Relaxed structures from a DFT study of interstitial H in amorphous In-Ti oxide (In:Ti = 5:1)

They can include metastable forms and reference structures, such as a clean host or a free molecule. Learned potentials proposed many of the starting structures, and made any amorphous part.

A periodic cell (HIn50O95Ti10, charge +1), relaxed in HSE06:
156
Lattice="12.6424 0 0 0 12.6424 0 0 0 12.6424" pbc="T T T"
O 6.357 2.947 0.237
O 9.969 8.789 0.166
In 0.329 0.325 0.265
In 11.788 9.769 0.445
O 5.93 12.6 0.352
Ti 0.461 6.492 0.516
O 11.296 5.914 0.564
O 0.911 10.962 0.61
O 8.44 1.265 0.674
O 4.883 7.359 0.762
O 8.279 10.891 0.827
O 0.768 4.542 0.859
Ti 6.568 6.584 0.944
In 3.9 0.252 1.026
In 5.989 10.49 0.954
In 8.277 3.541 1.143
O 8.511 5.707 1.071
In 11.714 3.271 1.211
In 9.87 12.443 1.274
O 0.041 8.097 1.353
O 3.862 10.746 1.471
O 2.053 6.463 1.705
O 1.862 0.506 1.821
O 11.618 1.121 1.766
O 3.288 3.788 1.779
In 3.292 8.286 1.826
O 7.013 8.534 1.822
In 9.05 9.321 2.077
In 7.041 0.608 2.181
In 5.308 3.321 2.198
O 10.823 10.677 2.238
Ti 1.932 4.738 2.449
O 6.006 5.42 2.374
O 10.106 3.602 2.45
In 10.169 5.823 2.46
In 1.919 11.068 2.533
O 4.961 1.112 2.642
O 7.331 2.666 2.875
O 6.31 11.205 2.99
O 10.19 7.847 3.052
O 8.97 0.214 3.187
O 0.521 3.429 3.219
O 12.246 5.801 3.32
O 1.837 9.046 3.316
In 0.685 1.31 3.516
In 0.071 7.832 3.469
O 4.371 8.246 3.647
In 9.873 2.041 3.785
In 6.268 9.144 3.815
O 8.852 5.626 4.023
O 0.569 11.852 3.974
O 2.235 5.038 4.163
O 8.416 9.696 4.176
O 3.193 11.342 4.221
O 5.074 3.425 4.303
In 11.477 10.83 4.252
In 4.972 12.34 4.289
In 5.801 5.743 4.49
O 11.595 1.488 4.71
In 8.888 7.626 4.734
O 2.371 1.534 4.839
Ti 0.237 4.721 4.781
O 6.814 0.456 4.92
O 6.833 7.476 4.865
In 8.286 11.65 4.904
O 11.914 8.973 4.984
In 6.84 2.565 5.107
In 3.297 9.33 5.06
In 3.24 3.39 5.289
O 8.894 2.637 5.498
O 0.615 6.602 5.544
O 5.324 10.171 5.558
O 10.211 11.67 5.63
O 11.374 4.247 5.651
In 9.165 4.751 5.808
O 6.968 4.621 5.906
O 4.171 5.37 5.896
In 2.267 12.363 5.876
O 1.387 4.02 6.299
O 9.794 6.808 6.407
O 4.488 12.531 6.422
In 11.2 0.592 6.511
In 2.352 6.125 6.628
In 11.777 7.669 6.648
O 2.26 10.348 6.609
O 0.447 12.556 6.841
O 7.659 10.965 6.966
O 3.236 8.029 7.056
Ti 5.813 11.021 7.124
O 6.544 2.268 7.302
O 3.977 3.159 7.413
In 5.554 4.652 7.478
O 5.691 6.745 7.63
In 11.472 3.736 7.724
O 10.551 9.002 7.778
O 10.262 1.796 7.874
O 9.376 4.378 7.919
O 11.755 5.827 8.024
In 4.848 1.276 8.08
In 8.332 2.543 8.158
Ti 2.023 9.414 8.164
In 8.597 9.55 8.202
In 2.088 3.355 8.311
Ti 4.746 7.962 8.337
O 0.571 8.233 8.309
O 5.785 9.522 8.259
O 0.209 2.32 8.492
O 2.729 1.047 8.607
O 2.002 5.498 8.595
In 9.786 6.436 8.672
O 5.446 11.982 8.735
In 0.651 12.579 8.848
O 8.138 7.67 8.913
O 11.313 11.709 9.121
H 10.647 1.528 9.317
O 1.366 10.691 9.259
O 6.269 4.665 9.416
O 3.382 9.214 9.402
In 11.512 9.448 9.539
In 0.339 6.42 9.602
O 11.492 3.918 10.109
O 4.975 7.334 10.089
O 9.445 10.216 10.082
In 6.939 6.512 10.241
O 11.029 7.317 10.223
In 4.902 10.563 10.152
O 10.851 1.421 10.309
O 5.265 1.797 10.293
O 8.261 2.65 10.256
O 1.722 3.165 10.396
Ti 12.64 2.463 10.485
O 9.061 5.378 10.546
Ti 10.157 12.172 10.508
In 3.152 0.937 10.606
O 8.444 12.57 10.57
Ti 9.714 3.668 10.742
O 0.902 0.583 10.8
In 5.477 3.809 11.136
O 12.619 9.458 11.218
O 3.443 11.604 11.258
In 1.911 10.159 11.422
O 3.707 4.837 11.545
O 1.126 6.465 11.503
In 7.078 1.133 11.591
O 6.226 10.032 11.573
In 3.73 6.888 11.684
In 8.279 9.643 11.699
O 7.798 7.617 11.84
In 9.771 6.785 12.026
O 6.301 5.577 12.125
O 10.965 11.9 12.169
O 0.151 2.39 12.323
O 3.315 1.794 12.423
O 9.967 3.453 12.447
In 2.315 3.599 12.382
O 2.76 8.566 12.413

A periodic cell (HIn50O95Ti10, charge +1), relaxed in r2SCAN:
156
Lattice="12.6424 0 0 0 12.6424 0 0 0 12.6424" pbc="T T T"
In 0.331 0.329 0.242
O 6.369 2.913 0.224
O 9.988 8.752 0.19
O 5.973 12.538 0.307
In 11.795 9.777 0.431
Ti 0.503 6.52 0.516
O 8.476 1.212 0.584
O 11.342 5.89 0.585
O 0.922 10.959 0.602
O 4.888 7.366 0.705
O 8.303 10.869 0.822
In 3.917 0.182 0.912
O 0.807 4.583 0.883
Ti 6.566 6.589 0.929
In 6.025 10.422 0.963
In 8.274 3.563 1.119
O 8.545 5.723 1.081
In 11.742 3.326 1.166
In 9.905 12.409 1.241
O 0.048 8.109 1.363
O 3.882 10.675 1.458
O 11.619 1.144 1.729
O 2.094 6.497 1.7
O 1.894 0.498 1.78
O 3.31 3.792 1.799
In 3.319 8.328 1.8
O 7.03 8.515 1.846
In 7.065 0.58 2.15
In 9.08 9.309 2.103
In 5.321 3.268 2.187
O 10.861 10.668 2.257
O 10.133 3.627 2.423
O 6.023 5.391 2.355
Ti 1.97 4.769 2.464
In 10.18 5.814 2.492
In 1.931 11.052 2.515
O 4.96 1.081 2.559
O 7.372 2.633 2.832
O 6.311 11.175 2.996
O 8.994 0.167 3.142
O 10.241 7.842 3.097
O 0.551 3.446 3.228
O 1.828 9.037 3.33
O 12.235 5.799 3.361
In 0.739 1.33 3.464
In 0.033 7.853 3.489
O 4.381 8.204 3.633
In 9.901 2.012 3.683
In 6.265 9.128 3.843
O 8.809 5.621 4.032
O 0.624 11.871 3.983
O 2.244 5.068 4.203
O 8.428 9.682 4.197
O 3.223 11.294 4.2
In 4.946 12.383 4.237
O 5.129 3.383 4.313
In 11.504 10.883 4.29
In 5.857 5.696 4.47
O 11.636 1.494 4.634
O 6.816 0.457 4.828
O 2.449 1.512 4.788
Ti 0.235 4.7 4.805
In 8.892 7.621 4.769
O 6.832 7.458 4.905
In 8.296 11.655 4.887
O 11.925 9.016 5.035
In 3.291 9.28 5.061
In 6.897 2.521 5.186
In 3.275 3.389 5.282
O 8.961 2.618 5.391
O 0.611 6.6 5.566
O 5.312 10.091 5.609
O 11.365 4.232 5.736
O 10.212 11.719 5.656
In 9.167 4.692 5.804
In 2.227 12.333 5.81
O 4.2 5.373 5.899
O 6.978 4.569 5.953
O 1.411 3.976 6.309
O 9.807 6.778 6.418
O 4.507 12.511 6.388
In 11.187 0.71 6.473
In 2.364 6.124 6.624
O 2.23 10.341 6.592
In 11.779 7.677 6.664
O 0.401 12.538 6.776
O 7.663 11.089 6.963
O 3.253 8.032 7.061
Ti 5.796 11.053 7.104
O 6.693 2.034 7.363
O 4.027 3.158 7.419
In 5.545 4.713 7.496
O 5.759 6.799 7.615
O 10.201 1.891 7.815
In 11.415 3.708 7.814
O 10.478 8.958 7.846
O 9.203 4.534 8.007
O 11.708 5.808 8.048
In 4.842 1.271 8.052
Ti 2.01 9.415 8.158
In 2.086 3.342 8.313
Ti 4.787 8.008 8.335
O 0.557 8.217 8.308
O 5.877 9.552 8.312
In 8.508 9.646 8.26
H 8.33 4.363 8.41
O 2.718 1.004 8.539
In 8.284 1.621 8.543
O 0.189 2.259 8.508
O 2.002 5.49 8.598
In 9.796 6.596 8.697
O 5.425 11.993 8.745
In 0.705 12.625 8.777
O 8.113 7.758 9.01
O 11.322 11.813 9.129
O 1.307 10.697 9.24
O 6.335 4.683 9.395
O 3.396 9.281 9.398
In 0.329 6.399 9.615
In 11.482 9.485 9.575
O 8.413 0.143 10.086
O 11.537 3.969 10.089
O 4.943 7.321 10.074
O 9.425 10.309 10.1
O 5.285 1.799 10.249
In 4.911 10.605 10.189
O 8.181 2.74 10.342
In 6.927 6.533 10.276
O 11.055 7.343 10.281
O 1.8 3.028 10.37
Ti 10.242 12.379 10.447
Ti 12.541 2.394 10.485
O 9.085 5.393 10.542
In 3.099 1.034 10.583
O 10.855 1.51 10.589
Ti 9.732 3.654 10.732
O 0.884 0.519 10.794
In 5.495 3.798 11.116
O 0 9.428 11.213
O 3.448 11.685 11.306
In 1.914 10.207 11.389
O 3.718 4.825 11.522
O 1.215 6.452 11.485
In 7.064 1.139 11.579
In 3.642 6.881 11.649
O 6.255 10.001 11.564
In 8.32 9.602 11.699
O 7.782 7.597 11.904
O 6.335 5.527 12.122
In 9.777 6.738 12.068
O 10.967 11.839 12.127
O 0.28 2.436 12.336
O 3.429 1.839 12.42
In 2.309 3.588 12.364
O 2.744 8.6 12.39
O 9.986 3.511 12.452

A periodic cell (HIn50O95Ti10, charge +1), relaxed in HSE06:
156
Lattice="12.6424 0 0 0 12.6424 0 0 0 12.6424" pbc="T T T"
In 0.32 0.334 0.249
O 6.367 2.942 0.216
O 9.984 8.763 0.182
O 5.953 12.577 0.31
In 11.797 9.766 0.438
Ti 0.477 6.483 0.53
O 8.457 1.201 0.571
O 11.315 5.877 0.589
O 0.91 10.971 0.608
O 4.878 7.355 0.761
O 8.287 10.862 0.811
O 0.788 4.55 0.909
In 5.998 10.464 0.941
In 3.913 0.236 0.97
Ti 6.562 6.585 0.955
In 11.699 3.307 1.113
In 8.26 3.571 1.119
O 8.521 5.727 1.085
In 9.885 12.402 1.228
O 0.029 8.082 1.358
O 3.862 10.752 1.437
O 11.583 1.149 1.689
O 2.055 6.47 1.721
O 1.865 0.52 1.796
O 3.31 3.785 1.814
In 3.281 8.286 1.822
O 7.022 8.515 1.829
In 7.06 0.593 2.136
In 9.062 9.304 2.087
In 5.325 3.279 2.216
O 10.84 10.66 2.246
O 10.132 3.623 2.405
O 6.024 5.392 2.375
Ti 1.964 4.736 2.482
In 10.169 5.807 2.493
In 1.932 11.071 2.514
O 4.971 1.089 2.6
O 7.359 2.635 2.808
O 6.311 11.18 2.962
O 8.98 0.177 3.125
O 10.192 7.831 3.078
O 0.577 3.455 3.285
O 1.82 9.052 3.312
O 12.213 5.801 3.4
In 0.754 1.337 3.492
In 0.053 7.835 3.474
O 4.363 8.28 3.626
In 9.901 2.007 3.658
In 6.269 9.126 3.817
O 8.815 5.607 4.043
O 0.605 11.871 3.961
O 2.258 5.076 4.197
O 8.413 9.678 4.185
O 3.211 11.334 4.205
O 5.154 3.374 4.345
In 11.515 10.854 4.259
In 4.983 12.339 4.251
In 5.895 5.659 4.497
O 11.628 1.493 4.606
O 2.435 1.534 4.825
Ti 0.253 4.71 4.823
In 8.883 7.61 4.757
O 6.837 0.43 4.859
O 6.828 7.448 4.866
In 8.316 11.642 4.876
O 11.926 8.989 5.003
In 3.298 9.33 5.055
In 6.906 2.495 5.224
O 8.96 2.638 5.346
In 3.29 3.396 5.298
O 0.627 6.587 5.586
O 5.34 10.152 5.562
O 10.235 11.716 5.615
O 11.398 4.225 5.755
In 9.195 4.686 5.798
In 2.274 12.36 5.847
O 4.213 5.362 5.905
O 6.993 4.55 5.992
O 1.451 3.996 6.32
In 11.218 0.697 6.435
O 9.825 6.792 6.398
O 4.516 12.518 6.401
In 2.381 6.12 6.633
O 2.255 10.352 6.598
In 11.792 7.671 6.654
O 0.435 12.573 6.787
O 7.677 11.037 6.968
O 3.245 8.034 7.059
Ti 5.816 11.047 7.102
O 6.726 1.986 7.382
O 4.045 3.157 7.447
In 5.546 4.717 7.513
O 5.715 6.797 7.63
O 10.217 1.871 7.764
In 11.422 3.702 7.822
O 10.515 8.955 7.85
O 9.234 4.546 7.988
In 4.861 1.267 8.076
O 11.711 5.806 8.067
Ti 2.011 9.416 8.155
In 2.1 3.355 8.329
Ti 4.753 8.001 8.34
O 0.57 8.217 8.298
O 5.8 9.551 8.259
In 8.562 9.633 8.251
H 8.364 4.345 8.366
In 8.328 1.587 8.545
O 0.206 2.276 8.514
O 2.738 1 8.561
O 2.006 5.499 8.603
In 9.81 6.605 8.69
O 5.471 11.991 8.736
In 0.707 12.607 8.787
O 8.113 7.748 8.961
O 1.306 10.684 9.225
O 11.334 11.78 9.151
O 6.304 4.71 9.421
O 3.378 9.264 9.393
In 0.341 6.423 9.607
In 11.49 9.482 9.589
O 8.434 0.149 10.104
O 11.497 3.923 10.082
O 4.954 7.349 10.088
O 9.417 10.292 10.097
In 4.9 10.604 10.159
O 5.289 1.813 10.277
O 8.211 2.75 10.297
In 6.929 6.554 10.268
O 11.053 7.355 10.274
O 1.79 3.032 10.376
Ti 12.54 2.368 10.47
O 9.086 5.414 10.54
Ti 10.256 12.362 10.454
In 3.091 1.017 10.595
O 10.889 1.459 10.573
Ti 9.712 3.69 10.724
O 0.879 0.525 10.792
In 5.481 3.824 11.131
O 0.007 9.448 11.221
O 3.428 11.655 11.243
In 1.921 10.189 11.415
O 1.139 6.437 11.51
In 7.058 1.159 11.575
O 3.701 4.835 11.55
O 6.242 10.034 11.552
In 3.708 6.885 11.685
In 8.305 9.614 11.698
O 7.796 7.611 11.877
O 6.307 5.576 12.132
In 9.776 6.76 12.067
O 10.948 11.827 12.129
O 0.262 2.433 12.314
O 3.381 1.823 12.425
O 9.946 3.506 12.436
In 2.289 3.587 12.361
O 2.754 8.576 12.407

A periodic cell (HIn50O95Ti10, charge +1), relaxed in r2SCAN:
156
Lattice="12.6424 0 0 0 12.6424 0 0 0 12.6424" pbc="T T T"
O 9.977 8.774 0.144
O 6.355 2.932 0.248
In 0.319 0.311 0.254
O 5.952 12.553 0.317
In 11.784 9.788 0.437
O 11.321 5.972 0.547
Ti 0.484 6.538 0.504
O 0.928 10.949 0.605
O 8.463 1.27 0.65
O 4.882 7.367 0.718
O 8.294 10.882 0.792
O 0.761 4.597 0.884
Ti 6.555 6.587 0.915
In 6.035 10.432 0.93
In 3.907 0.182 0.963
In 8.268 3.569 1.138
O 8.53 5.732 1.061
In 9.877 12.421 1.219
In 11.76 3.263 1.254
O 0.076 8.139 1.365
O 3.9 10.669 1.49
O 2.099 6.499 1.693
O 1.887 0.489 1.801
O 11.625 1.118 1.829
O 3.273 3.789 1.786
In 3.324 8.338 1.815
O 7.014 8.529 1.817
In 7.036 0.586 2.142
In 9.064 9.303 2.052
In 5.289 3.287 2.17
O 10.829 10.676 2.228
O 6.006 5.403 2.346
Ti 1.941 4.784 2.434
In 10.195 5.829 2.441
O 10.12 3.611 2.476
In 1.901 11.06 2.534
O 4.956 1.085 2.601
O 7.363 2.635 2.871
O 6.335 11.197 2.998
O 8.966 0.149 3.15
O 10.254 7.861 3.054
O 0.5 3.41 3.226
O 12.27 5.811 3.302
O 1.842 9.05 3.342
In 0.711 1.309 3.483
In 0.038 7.868 3.466
In 9.751 1.998 3.719
O 4.378 8.169 3.666
In 6.262 9.135 3.818
O 8.868 5.654 4.005
O 0.53 11.894 3.959
O 2.223 5.037 4.181
O 8.44 9.683 4.153
O 3.173 11.333 4.22
O 5.051 3.428 4.275
In 11.452 10.841 4.259
In 4.952 12.345 4.271
In 5.755 5.778 4.459
In 8.906 7.643 4.737
O 2.38 1.529 4.816
Ti 0.263 4.764 4.777
O 6.792 0.472 4.92
O 11.538 1.563 4.858
O 6.843 7.481 4.885
In 8.231 11.633 4.873
O 11.929 9.003 5.016
In 6.814 2.583 5.11
In 3.286 9.305 5.067
H 11.618 2.489 5.195
In 3.231 3.389 5.295
O 8.87 2.658 5.433
O 0.61 6.607 5.542
O 5.31 10.158 5.542
O 11.392 4.13 5.619
O 10.165 11.707 5.596
In 9.142 4.745 5.786
O 6.942 4.653 5.869
O 4.154 5.377 5.913
In 2.258 12.366 5.885
O 1.373 4.01 6.319
O 9.803 6.83 6.421
O 4.48 12.522 6.415
O 2.235 10.345 6.618
In 2.327 6.118 6.677
In 11.78 7.669 6.668
O 0.41 12.586 6.781
In 11.043 0.386 6.868
O 7.666 10.955 6.944
O 3.222 8.024 7.068
Ti 5.809 11.02 7.121
O 6.515 2.325 7.305
O 3.947 3.139 7.415
In 5.545 4.653 7.465
In 11.403 3.686 7.744
O 5.715 6.764 7.654
O 10.653 9.127 7.739
O 10.151 1.932 7.828
O 9.294 4.433 7.896
O 11.739 5.768 7.989
In 4.843 1.272 8.073
Ti 1.961 9.387 8.16
In 8.68 9.599 8.196
In 8.25 2.621 8.284
In 2.06 3.337 8.327
O 0.604 8.103 8.287
O 5.728 9.539 8.275
Ti 4.718 7.963 8.351
O 0.176 2.281 8.537
O 2.721 0.931 8.559
O 2.016 5.463 8.642
In 9.758 6.398 8.678
O 5.505 12.011 8.737
In 0.724 12.614 8.794
O 8.166 7.726 8.928
O 11.189 12.086 8.899
O 1.045 10.6 9.2
O 6.303 4.651 9.396
O 3.296 9.317 9.443
In 0.293 6.294 9.628
In 11.564 9.402 9.566
O 9.568 10.272 10.046
O 4.911 7.332 10.1
O 11.621 4.032 10.174
In 6.915 6.533 10.214
O 11.037 7.3 10.193
In 4.898 10.616 10.16
O 5.258 1.807 10.258
O 8.221 2.687 10.379
O 1.832 2.991 10.391
Ti 12.55 2.423 10.501
O 9.114 5.319 10.535
Ti 10.219 12.455 10.45
O 8.465 12.624 10.499
In 3.092 1.029 10.608
O 10.837 1.624 10.641
O 0.863 0.501 10.802
Ti 9.808 3.579 10.799
In 5.471 3.803 11.132
O 0.005 9.343 11.257
O 3.414 11.653 11.269
In 1.904 10.163 11.386
O 1.208 6.449 11.484
O 6.268 10.03 11.522
In 7.07 1.138 11.574
O 3.699 4.814 11.569
In 8.346 9.669 11.618
In 3.621 6.865 11.677
O 7.793 7.635 11.809
In 9.754 6.756 12.003
O 6.329 5.554 12.092
O 11.015 11.897 12.132
O 3.431 1.82 12.45
O 0.293 2.408 12.384
In 2.288 3.561 12.387
O 2.743 8.588 12.417
O 10.021 3.522 12.522

A periodic cell (HIn50O95Ti10, charge +1), relaxed in HSE06:
156
Lattice="12.6424 0 0 0 12.6424 0 0 0 12.6424" pbc="T T T"
O 9.976 8.782 0.14
O 6.356 2.961 0.247
In 0.309 0.314 0.259
O 5.943 12.587 0.324
In 11.782 9.781 0.439
Ti 0.461 6.509 0.512
O 11.296 5.968 0.563
O 0.915 10.957 0.61
O 8.448 1.265 0.655
O 4.869 7.354 0.771
O 8.286 10.875 0.784
O 0.757 4.58 0.884
In 6.017 10.466 0.912
In 3.91 0.223 1.011
Ti 6.544 6.575 0.955
In 8.269 3.557 1.143
O 8.498 5.721 1.071
In 11.753 3.243 1.25
In 9.864 12.416 1.214
O 0.059 8.122 1.352
O 3.882 10.728 1.462
O 2.058 6.481 1.719
O 1.872 0.501 1.807
O 11.608 1.114 1.814
O 3.278 3.791 1.786
In 3.287 8.311 1.827
O 7.007 8.525 1.801
In 9.048 9.297 2.039
In 7.033 0.593 2.145
In 5.295 3.295 2.194
O 10.809 10.667 2.22
Ti 1.933 4.753 2.434
O 5.993 5.406 2.373
In 10.172 5.819 2.443
O 10.118 3.598 2.469
In 1.903 11.077 2.529
O 4.965 1.091 2.633
O 7.34 2.638 2.86
O 10.204 7.847 3.041
O 6.326 11.198 2.965
O 8.96 0.159 3.145
O 0.502 3.407 3.215
O 12.245 5.812 3.341
O 1.827 9.067 3.324
In 0.043 7.857 3.442
In 0.723 1.311 3.498
In 9.775 1.987 3.714
O 4.358 8.252 3.653
In 6.261 9.135 3.796
O 0.51 11.895 3.925
O 8.871 5.638 4.021
O 8.419 9.678 4.146
O 2.211 5.014 4.17
In 11.462 10.821 4.234
O 3.165 11.369 4.222
O 5.066 3.414 4.302
In 4.979 12.314 4.28
In 5.785 5.739 4.491
In 8.892 7.628 4.729
O 2.365 1.546 4.844
O 11.549 1.568 4.847
Ti 0.275 4.78 4.79
O 6.832 7.469 4.844
O 6.812 0.447 4.931
In 8.254 11.621 4.875
O 11.924 8.979 4.983
In 6.822 2.56 5.124
In 3.285 9.351 5.055
H 11.629 2.487 5.191
In 3.24 3.391 5.314
O 8.869 2.668 5.397
O 5.33 10.2 5.517
O 11.428 4.117 5.631
O 0.615 6.586 5.565
O 10.191 11.709 5.569
In 9.158 4.733 5.79
O 6.95 4.633 5.902
O 4.158 5.365 5.912
In 2.299 12.39 5.915
O 1.411 4.027 6.333
O 9.812 6.832 6.405
O 4.496 12.533 6.423
O 2.258 10.352 6.614
In 2.34 6.114 6.687
In 11.777 7.667 6.659
O 0.444 12.603 6.795
In 11.075 0.354 6.865
O 7.672 10.918 6.951
O 3.209 8.022 7.068
Ti 5.825 11.017 7.117
O 6.547 2.297 7.321
O 3.965 3.142 7.445
In 5.55 4.652 7.484
In 11.42 3.68 7.746
O 5.661 6.759 7.66
O 10.665 9.13 7.733
O 10.179 1.921 7.77
O 9.313 4.414 7.884
O 11.732 5.762 8.005
In 4.863 1.272 8.096
Ti 1.958 9.39 8.149
O 5.687 9.537 8.236
In 8.697 9.568 8.193
In 8.295 2.59 8.266
In 2.075 3.358 8.346
Ti 4.691 7.964 8.35
O 0.603 8.108 8.273
O 0.198 2.303 8.546
O 2.743 0.926 8.579
O 2.011 5.475 8.649
In 9.764 6.375 8.685
O 5.53 12.002 8.726
In 0.738 12.606 8.805
O 8.163 7.69 8.879
O 11.196 12.095 8.905
O 1.048 10.595 9.165
O 6.272 4.689 9.423
O 3.286 9.304 9.419
In 0.298 6.322 9.617
In 11.554 9.398 9.564
O 9.551 10.257 10.034
O 4.92 7.369 10.106
In 4.891 10.608 10.135
O 11.612 4.003 10.181
In 6.91 6.559 10.216
O 11.035 7.313 10.182
O 5.268 1.818 10.281
O 8.247 2.688 10.348
O 1.831 2.992 10.398
Ti 12.556 2.414 10.496
O 9.145 5.312 10.543
Ti 10.23 12.47 10.455
O 8.492 12.638 10.526
In 3.091 1.015 10.617
O 10.844 1.623 10.629
O 0.853 0.511 10.798
Ti 9.816 3.575 10.806
In 5.471 3.824 11.147
O 12.638 9.407 11.246
O 3.393 11.625 11.202
In 1.909 10.149 11.412
O 1.135 6.459 11.501
O 6.262 10.06 11.513
In 7.075 1.152 11.576
O 3.69 4.822 11.581
In 8.342 9.682 11.619
In 3.687 6.868 11.704
O 7.824 7.649 11.767
In 9.758 6.766 11.997
O 6.299 5.605 12.11
O 11.002 11.916 12.132
O 0.282 2.402 12.375
In 2.285 3.556 12.383
O 2.756 8.568 12.421
O 3.399 1.801 12.452
O 10.008 3.506 12.522

A periodic cell (HIn50O95Ti10, charge -1), relaxed in r2SCAN:
156
Lattice="12.6424 0 0 0 12.6424 0 0 0 12.6424" pbc="T T T"
O 9.975 8.867 0.132
In 0.333 0.333 0.214
O 6.373 2.944 0.268
In 11.785 9.867 0.39
O 6.018 12.559 0.449
O 11.35 6.071 0.494
Ti 0.517 6.61 0.451
O 0.952 10.971 0.59
O 8.495 1.349 0.746
O 4.944 7.394 0.655
O 0.826 4.683 0.801
In 3.948 0.193 0.928
Ti 6.609 6.615 0.897
O 8.299 10.917 0.908
O 8.576 5.753 1.027
In 8.328 3.587 1.126
In 6.072 10.45 1.063
In 11.866 3.312 1.234
In 9.903 12.463 1.222
O 0.128 8.225 1.3
O 3.916 10.662 1.526
O 2.19 6.573 1.575
O 1.939 0.485 1.779
O 11.682 1.167 1.76
O 3.318 3.85 1.759
In 3.396 8.377 1.763
O 7.076 8.51 1.872
In 9.123 9.347 2.096
In 5.324 3.333 2.169
In 7.082 0.66 2.281
O 6.029 5.466 2.336
O 10.891 10.723 2.267
O 10.196 3.669 2.439
Ti 1.993 4.893 2.387
In 10.244 5.851 2.408
In 1.959 11.051 2.511
O 4.939 1.131 2.595
O 7.367 2.759 2.871
O 10.316 7.872 3.049
O 0.605 3.483 3.122
O 12.425 5.908 3.139
O 6.281 11.151 3.125
O 9.044 0.19 3.162
O 1.892 9.045 3.313
In 0.758 1.355 3.414
In 0.01 7.99 3.419
O 4.43 8.138 3.639
In 9.976 2.038 3.694
In 6.296 9.135 3.903
O 8.882 5.67 3.959
O 0.636 11.861 3.971
O 2.305 5.108 4.13
O 8.494 9.705 4.204
O 5.078 3.447 4.277
O 3.229 11.296 4.257
In 4.902 12.466 4.28
In 11.441 11.025 4.357
In 5.767 5.807 4.452
O 11.688 1.434 4.596
O 6.846 0.566 4.668
Ti 0.277 4.829 4.663
In 8.957 7.633 4.734
O 2.457 1.466 4.801
O 6.894 7.477 4.944
In 8.289 11.702 4.907
O 11.918 9.108 4.998
In 6.906 2.62 5.086
In 3.298 9.245 5.062
In 3.226 3.393 5.244
O 11.339 4.404 5.336
O 8.993 2.604 5.422
O 0.625 6.673 5.505
O 5.261 9.933 5.726
O 10.178 11.907 5.707
In 1.973 12.257 5.729
O 6.993 4.654 5.846
In 9.173 4.72 5.751
O 4.161 5.366 5.886
O 1.325 4.001 6.249
O 9.855 6.738 6.382
O 4.765 12.47 6.408
In 11.046 0.981 6.585
In 2.338 6.138 6.63
In 11.789 7.725 6.641
O 2.162 10.304 6.563
O 0.26 12.551 6.827
O 7.644 11.011 6.891
O 3.269 8.022 7.041
Ti 5.815 10.978 7.131
O 6.514 2.313 7.262
O 3.968 3.122 7.353
In 11.597 3.6 7.389
In 5.555 4.604 7.422
O 5.691 6.681 7.602
O 10.498 9.036 7.682
O 9.424 4.181 7.891
O 11.809 5.67 7.938
H 8.668 0.131 8.108
In 4.867 1.22 8.055
In 8.418 9.339 8.134
Ti 2.03 9.381 8.144
In 2.126 3.329 8.306
Ti 4.835 7.972 8.33
O 0.596 8.181 8.278
O 9.236 0.854 8.423
O 6.053 9.429 8.389
O 2.774 0.967 8.545
In 8.046 2.716 8.541
O 0.293 2.262 8.63
O 2.038 5.459 8.587
In 9.851 6.234 8.63
O 8.147 7.374 8.742
O 5.41 11.898 8.779
In 0.653 12.597 8.817
O 1.441 10.711 9.235
O 6.455 4.482 9.333
O 3.48 9.226 9.342
O 11.339 11.729 9.316
In 11.337 9.473 9.538
In 0.306 6.289 9.596
O 9.28 10.018 9.897
O 5.004 7.236 10.048
O 11.048 7.291 10.134
O 5.379 1.776 10.235
In 7.001 6.444 10.217
O 11.803 4.14 10.347
In 4.91 10.55 10.251
O 1.957 3.047 10.392
Ti 10.186 12.637 10.398
O 10.899 1.739 10.508
Ti 0.054 2.537 10.498
O 9.183 5.287 10.529
In 3.131 1.007 10.589
O 8.302 2.656 10.599
O 0.958 0.522 10.809
Ti 9.944 3.59 10.826
O 8.469 12.341 10.914
In 5.518 3.77 11.139
O 12.58 9.477 11.155
O 1.254 6.576 11.427
In 1.873 10.231 11.362
O 3.476 11.68 11.364
O 3.772 4.85 11.534
In 3.658 6.91 11.618
In 7.119 1.11 11.689
In 8.301 9.814 11.659
O 6.212 10.002 11.676
O 7.831 7.679 11.763
In 9.783 6.843 11.947
O 6.404 5.532 12.075
O 11.025 12.034 12.126
O 2.854 8.688 12.322
O 3.554 1.854 12.405
O 0.423 2.428 12.398
In 2.384 3.584 12.396
O 10.132 3.534 12.541
